crystal  case  functional  remark  result
one Ne atom on free-standing monolayer 1H-MoS2 with O in place of one S of the upper face  -  HSE06-D3(BJ) on r2SCAN+rVV10 geometries  r2SCAN+rVV10 missed its lab check on the few such cases measured; bonds of the sheet break open; new bonds form within the sheet; partly strain, at r2SCAN+rVV10's lattice constant  saddle-point energy for passage through the sheet, referenced to the gas phase 8.30 eV
one H2O molecule on free-standing pristine monolayer InSe  -  r2SCAN+rVV10  r2SCAN+rVV10 missed its lab check on the few such cases measured; bonds of the sheet break open  saddle-point energy for passage through the sheet, referenced to the gas phase 1.65 eV; permeation barrier from the physisorbed state 1.81 eV
one H2 molecule on free-standing monolayer 1H-MoS2 with two S vacancies, one in each face and as close as they can be  -  r2SCAN+rVV10  r2SCAN+rVV10 missed its lab check on the few such cases measured; one such state, which may not be the lowest  energy relative to the free gas (dissociated and chemisorbed) -0.73 eV
one H2 molecule on free-standing monolayer h-BN with a single N vacancy  the relaxed defect's two sides differ, and one is called the upper  rev-vdW-DF2 on r2SCAN+rVV10 geometries  r2SCAN+rVV10 missed its lab check on the few such cases measured; one such state, which may not be the lowest  energy relative to the free gas (dissociated and chemisorbed) -1.32 eV
one Ne atom on free-standing pristine monolayer 1T-HfS2  -  r2SCAN+rVV10  r2SCAN+rVV10 missed its lab check on the few such cases measured; bonds of the sheet break open; may not be converged  saddle-point energy for passage through the sheet, referenced to the gas phase 4.22 eV; permeation barrier from the physisorbed state 4.27 eV
one H2S molecule on free-standing graphene with a six-atom hole (one ring) whose 6 rim atoms are replaced by N  -  HSE06-D3(BJ) on r2SCAN+rVV10 geometries  r2SCAN+rVV10 missed its lab check on the few such cases measured; one such state, which may not be the lowest  energy relative to the free gas (dissociated and chemisorbed) -0.41 eV
one He atom on free-standing pristine monolayer h-BN  -  rev-vdW-DF2 on r2SCAN+rVV10 geometries  r2SCAN+rVV10 missed its lab check on the few such cases measured; partly strain, at r2SCAN+rVV10's lattice constant  saddle-point energy for passage through the sheet, referenced to the gas phase 8.98 eV; permeation barrier from the physisorbed state 9.00 eV
one Ne atom on free-standing monolayer h-BN with a four-atom hole (one N and its three neighbours) whose 6 rim atoms each carry one H  -  rev-vdW-DF2 on r2SCAN+rVV10 geometries  r2SCAN+rVV10 missed its lab check on the few such cases measured; partly strain, at r2SCAN+rVV10's lattice constant  saddle-point energy for passage through the sheet, referenced to the gas phase 0.57 eV; permeation barrier from the physisorbed state 0.61 eV
one Ar atom on free-standing monolayer h-BN with a divacancy  -  rev-vdW-DF2 on r2SCAN+rVV10 geometries  r2SCAN+rVV10 missed its lab check on the few such cases measured; bonds of the sheet break open; partly strain, at r2SCAN+rVV10's lattice constant  saddle-point energy for passage through the sheet, referenced to the gas phase 3.02 eV; permeation barrier from the physisorbed state 3.12 eV
single Xe atom on freestanding graphene with a pore formed by removing one C₆ ring and replacing the 6 edge atoms with N  -  rev-vdW-DF2 on r2SCAN+rVV10 geometries  r2SCAN+rVV10 missed its lab check on the few such cases measured; partly strain, at r2SCAN+rVV10's lattice constant  saddle-point energy for passage through the sheet, referenced to the gas phase 2.04 eV; permeation barrier from the physisorbed state 2.27 eV
one He atom on free-standing pristine monolayer 1T-PtSe2  -  HSE06-D3(BJ) on r2SCAN+rVV10 geometries  r2SCAN+rVV10 missed its lab check on the few such cases measured; bonds of the sheet break open; partly strain, at r2SCAN+rVV10's lattice constant  saddle-point energy for passage through the sheet, referenced to the gas phase 4.37 eV; permeation barrier from the physisorbed state 4.39 eV
one H2 molecule on free-standing monolayer 1H-WSe2 with one Se vacancy in the upper face  -  RPBE-D3(0) on r2SCAN+rVV10 geometries  r2SCAN+rVV10 missed its lab check on the few such cases measured; one such state, which may not be the lowest  energy relative to the free gas (dissociated and chemisorbed) -0.50 eV
atomic helium (one atom) on free-standing pristine ML 1H-TaS2  -  rev-vdW-DF2  r2SCAN+rVV10 missed its lab check on the few such cases measured  saddle-point energy for passage through the sheet, referenced to the gas phase 3.23 eV; adsorption energy E_ads in the physisorbed state (negative when bound) -0.019 eV; intrapore well energy relative to the isolated guest 2.42 eV; permeation barrier from the physisorbed state 3.25 eV; activation energy Ea from the in-pore minimum to the highest point of the crossing path 0.81 eV
one He atom on free-standing pristine monolayer InSe  -  r2SCAN+rVV10  r2SCAN+rVV10 missed its lab check on the few such cases measured  saddle-point energy for passage through the sheet, referenced to the gas phase 1.33 eV; adsorption energy E_ads in the physisorbed state (negative when bound) -0.010 eV; intrapore well energy relative to the isolated guest 0.55 eV; permeation barrier from the physisorbed state 1.34 eV; activation energy Ea from the in-pore minimum to the highest point of the crossing path 0.78 eV
one Kr atom on free-standing monolayer h-BN with a ten-atom hole (two fused rings) whose 8 rim atoms each carry one H  the relaxed defect's two sides differ, and one is called the upper  rev-vdW-DF2 on r2SCAN+rVV10 geometries  r2SCAN+rVV10 missed its lab check on the few such cases measured; partly strain, at r2SCAN+rVV10's lattice constant  saddle-point energy for passage through the sheet, referenced to the gas phase 0.28 eV; barrier to pass through the sheet from its physisorption well on the upper side 0.40 eV
one Ne atom on free-standing graphene with a six-atom hole (one ring)  -  rev-vdW-DF2 on r2SCAN+rVV10 geometries  r2SCAN+rVV10 missed its lab check on the few such cases measured; partly strain, at r2SCAN+rVV10's lattice constant  saddle-point energy for passage through the sheet, referenced to the gas phase 0.158 eV; permeation barrier from the physisorbed state 0.196 eV